1. hydroxylated monoclinic HfO2(-111) surface with 2.3 terminal and 2.3 bridging OH groups per nm², reaction [C4H9S]* + MoO2Cl2 → Cl* + [C4H9S]MoO2Cl at a full inhibitor layer of butanethiol (bound by BuSH + OH* → C4H9S* + H2O; 3.8 per nm²), 1.31 nm² slab cell, gas phase at 10 Pa: transition-state theory on ωB97M-V//r²SCAN+rVV10 (remark: not checked against measurements; in the adsorbed product the ligand only bridges to the surface; with estimated vibrations) Arrhenius activation energy of desorption of the gaseous product (400 °C) 1.63 eV, log10 of the rate constant of desorption of the gaseous product in s⁻¹ (400 °C) 6.5
2. amorphous Si3N4 with 4.3 NH2 and 4.3 NH per nm², carrying the product of N-H* + Ru(acac)3 → N-Ru(acac)2* + Hacac, reaction Ru(acac)2* + H2 → RuH(acac)* + Hacac, 2.33 nm² cell, gas at 10 Pa: transition-state theory on HSE06-D3(BJ)//r²SCAN+rVV10 (remark: not checked against measurements; its edge-sharing tetrahedra may be unusually reactive; one patch of a glass that a learned potential made; the slab has a lower form) Arrhenius activation energy of desorption of the gaseous product (250 °C) 0.82 eV, log10 of the rate constant of desorption of the gaseous product in s⁻¹ (250 °C) 9.5
3. amorphous SiO2 with 4.1 OH per nm², reaction O-H* + Ru(acac)2(CO)2 → O-Ru(acac)(CO)2* + Hacac (Ru(acac)2(CO)2 = bis(acetylacetonato)dicarbonylruthenium) at a full inhibitor layer of bis(dimethylamino)dimethylsilane (bound by SiMe2(NMe2)2 + H* → SiC4H12N* + C2H7N; 2.1 per nm²), 1.45 nm² cell, gas at 10 Pa: transition-state theory on optB88-vdW//r²SCAN+rVV10 (remark: not checked against measurements; one patch of a glass that a learned potential made; the slab has a lower form; with estimated vibrations) Arrhenius activation energy of desorption of the gaseous product (250 °C) 1.17 eV, log10 of the rate constant of desorption of the gaseous product in s⁻¹ (250 °C) 7.7
4. clean (100) surface of TiN, reaction Mo(cht)(CO)3 → Mo(cht)(CO)2* + CO* (and then CO leaves to the gas; Mo(cht)(CO)3 = tricarbonyl(cycloheptatriene)molybdenum) at a full inhibitor layer of bis(dimethylamino)dimethylsilane (bound by SiMe2(NMe2)2 → SiC4H12N* + C2H6N*; 1.1 per nm²), less one molecule per cell,, 1.78 nm² slab cell, gas phase at 10 Pa: transition-state theory on rev-vdW-DF2//r²SCAN+rVV10 (remark: not checked against measurements; with estimated vibrations) Arrhenius activation energy of desorption of the gaseous product (250 °C) 0.91 eV, log10 of the rate constant of desorption of the gaseous product in s⁻¹ (250 °C) 7.0